SrAgIn (Imm2) | r2SCAN | nearest-neighbour bond length d(Ag–In) 2.87 Å | nearest-neighbour bond length d(Sr–Ag) 3.38 Å | nearest-neighbour bond length d(Sr–In) 3.41 Å
Sc<sub>9</sub>MgIn<sub>2</sub> intermetallic (P4/mmm) | r2SCAN | nearest-neighbour bond length d(Sc–In) 3.19 Å | Sc–Sc nearest-neighbor distance 3.19 Å | nearest-neighbour bond length d(Sc–Mg) 3.21 Å
terbium copper germanide (TbCuGe) (P6<sub>3</sub>mc) | r2SCAN | nearest-neighbour bond length d(Cu–Ge) 2.43 Å | nearest-neighbour bond length d(Tb–Cu) 3.00 Å
Y3InO (C2/c) | r2SCAN | nearest-neighbour bond length d(Y–O) 2.23 Å | nearest-neighbour bond length d(Y–In) 3.21 Å
zirconium platinum germanide (Zr<sub>2</sub>PtGe) (P2<sub>1</sub>/m) | r2SCAN | nearest-neighbour bond length d(Pt–Ge) 2.63 Å | nearest-neighbour bond length d(Zr–Pt) 2.75 Å | nearest-neighbour bond length d(Zr–Ge) 2.79 Å
CoSb<sub>2</sub>F<sub>8</sub> (C2/m) | r2SCAN+U+rVV10 | nearest-neighbour bond length d(Co–F) 1.97 Å | nearest-neighbour bond length d(Sb–F) 1.97 Å
SrAgSn intermetallic (Pnma) | r2SCAN | nearest-neighbour bond length d(Ag–Sn) 2.84 Å | nearest-neighbour bond length d(Sr–Ag) 3.36 Å
nickel silicide (Ni<sub>3</sub>Si<sub>4</sub>) (R-3m) | r2SCAN | nearest-neighbour bond length d(Ni–Si) 2.26 Å | Ni–Ni nearest-neighbor distance 2.35 Å
YAu<sub>2</sub>Sn intermetallic (P6<sub>3</sub>/mmc) | r2SCAN | Au–Au nearest-neighbor distance 2.83 Å | nearest-neighbour bond length d(Au–Sn) 2.85 Å | nearest-neighbour bond length d(Y–Au) 3.03 Å
Ca<sub>8</sub>Ir<sub>2</sub>Sn intermetallic (C2) | r2SCAN | nearest-neighbour bond length d(Ca–Ir) 2.87 Å | nearest-neighbour bond length d(Ca–Sn) 3.14 Å
ordered Au<sub>2</sub>Ga<sub>0.5</sub>Al<sub>0.5</sub> (P2<sub>1</sub>/c) | r2SCAN | nearest-neighbour bond length d(Au–Ga) 2.58 Å | nearest-neighbour bond length d(Au–Al) 2.61 Å
C15H12ClN3O5 (P21) | r2SCAN+rVV10 | nearest-neighbour bond length d(C–Cl) 1.74 Å